Calculated properties

Task: estimate the DFT-r2SCAN result for an isolated Cu impurity in WTa (Fd3̄m) (remark: it replaces Ta).
Answer: solution energy referenced to the solute chemical potential at saturation 1.24 eV and misfit volume ΔV -4.7 Å³ per solute atom

Task: estimate the DFT-r2SCAN result for an isolated Pd impurity in gamma′-AlCu₃ (remark: it replaces Cu).
Answer: solution energy referenced to the solute chemical potential at saturation 0.35 eV and misfit volume ΔV 3.8 Å³ per solute atom

Q: What does DFT-r2SCAN give for a dilute Sr solute in Zr2Fe3Si (P63/mmc) (remark: it replaces Zr)?
A: The solution energy referenced to the solute chemical potential at saturation is 3.09 eV, the misfit volume ΔV is 8.4 Å³ per solute atom and the impurity magnetic moment is -0.2 Bohr magnetons.

Q: What does DFT-r2SCAN give for a dilute Sr solute in Nb3Al2C (P4132) (remark: it replaces Nb)?
A: The solution energy referenced to the solute chemical potential at saturation is 4.30 eV and the misfit volume ΔV is 13.8 Å³ per solute atom.

Q: What does DFT-r2SCAN give for an isolated Cu impurity in L10 GaMn (P4/mmm) (remark: it replaces Mn)?
A: The solution energy referenced to the solute chemical potential at saturation is 0.25 eV and the misfit volume ΔV is -1.6 Å³ per solute atom.

Task: estimate the DFT-r2SCAN result for an isolated La impurity in tungsten digermanide (I4/mmm) (remark: it replaces W).
Answer: solution energy referenced to the solute chemical potential at saturation 4.76 eV and misfit volume ΔV 23.4 Å³ per solute atom